Calculated properties

crystal, system, functional, remark, result
gaseous VO(OEt)3, name: triethoxooxovanadium, binary-encounter-Bethe (BEB) theory on G0W0 levels//ωB97X-D3(BJ), not checked against measurements, peak total electron-impact ionization cross section 27.9 Å²; electron energy at the peak of the ionization cross section 82 eV
gaseous WCl5(thf), name: pentachloro(tetrahydrofuran)tungsten, binary-encounter-Bethe (BEB) theory on Hartree-Fock orbitals with an ωB97M-V threshold, not checked against measurements; its ionization threshold is unsure, peak total electron-impact ionization cross section 29.6 Å²; electron energy at the peak of the ionization cross section 76 eV
gaseous FSO3H, name: fluorosulfonic acid, binary-encounter-Bethe (BEB) theory on G0W0 levels//ωB97X-D3(BJ), this method missed its lab check, peak total electron-impact ionization cross section 8.09 Å²
gaseous Y(iPr-fmd)3, "name: tris(N,N'-diisopropylformamidinato)yttrium", binary-encounter-Bethe (BEB) theory on Hartree-Fock orbitals with an ωB97M-V threshold, not checked against measurements, peak total electron-impact ionization cross section 69.4 Å²; electron energy at the peak of the ionization cross section 76 eV
gaseous Fe(NO), name: nitrosyliron, binary-encounter-Bethe (BEB) theory on G0W0 levels//ωB97X-D3(BJ), not checked against measurements; a ground state's spin is unsure; spin-contaminated, peak total electron-impact ionization cross section 7.43 Å²; electron energy at the peak of the ionization cross section 88 eV
gaseous CrO2Et2, name: diethyldioxochromium, binary-encounter-Bethe (BEB) theory on G0W0 levels//ωB97X-D3(BJ), not checked against measurements, peak total electron-impact ionization cross section 18.6 Å²; electron energy at the peak of the ionization cross section 82 eV
gaseous Bi(NMe2), name: (dimethylamido)bismuth, binary-encounter-Bethe (BEB) theory on Hartree-Fock orbitals with an ωB97M-V threshold, this method missed its lab check; its ionization threshold is unsure; a ground state's spin is unsure, peak total electron-impact ionization cross section 12.8 Å²
gaseous BaMe2, name: dimethylbarium, binary-encounter-Bethe (BEB) theory on Hartree-Fock orbitals with an ωB97M-V threshold, "this method missed its lab check; too low, as an outer core shell is left out", peak total electron-impact ionization cross section 13.2 Å²
gaseous TeMe2, name: dimethyltellurium, binary-encounter-Bethe (BEB) theory on G0W0 levels//ωB97X-D3(BJ), this method missed its lab check, peak total electron-impact ionization cross section 12.5 Å²
gaseous Ca(O2CH), name: (formato)calcium, binary-encounter-Bethe (BEB) theory on G0W0 levels//ωB97X-D3(BJ), this method missed its lab check, peak total electron-impact ionization cross section 9.06 Å²
gaseous SnMe2(SiH3), name: dimethyl(silyl)tin, binary-encounter-Bethe (BEB) theory on Hartree-Fock orbitals with an ωB97M-V threshold, this method missed its lab check, peak total electron-impact ionization cross section 14.9 Å²
gaseous IrCp, name: (cyclopentadienyl)iridium, binary-encounter-Bethe (BEB) theory on G0W0 levels//ωB97X-D3(BJ), not checked against measurements, peak total electron-impact ionization cross section 21.4 Å²; electron energy at the peak of the ionization cross section 67 eV
gaseous MgEt(OH), name: ethyl(hydroxo)magnesium, binary-encounter-Bethe (BEB) theory on Hartree-Fock orbitals with an ωB97M-V threshold, this method missed its lab check, peak total electron-impact ionization cross section 10.4 Å²
gaseous Hf(O)H, name: hydridooxohafnium, binary-encounter-Bethe (BEB) theory on G0W0 levels//ωB97X-D3(BJ), not checked against measurements, peak total electron-impact ionization cross section 7.56 Å²; electron energy at the peak of the ionization cross section 67 eV
gaseous RhHF2, name: difluorohydridorhodium, binary-encounter-Bethe (BEB) theory on G0W0 levels//ωB97X-D3(BJ), not checked against measurements, peak total electron-impact ionization cross section 8.13 Å²; electron energy at the peak of the ionization cross section 100 eV
gaseous SiMe3(iPr), name: isopropyltrimethylsilane, binary-encounter-Bethe (BEB) theory on G0W0 levels//ωB97X-D3(BJ), this method missed its lab check, peak total electron-impact ionization cross section 22.4 Å²
gaseous B(NHMe)3, name: tris(methylamino)borane, binary-encounter-Bethe (BEB) theory on Hartree-Fock orbitals with an ωB97M-V threshold, this method missed its lab check, peak total electron-impact ionization cross section 17.6 Å²
gaseous CFI3, name: fluorotriiodomethane, binary-encounter-Bethe (BEB) theory on G0W0 levels//ωB97X-D3(BJ), this method missed its lab check, peak total electron-impact ionization cross section 18.7 Å²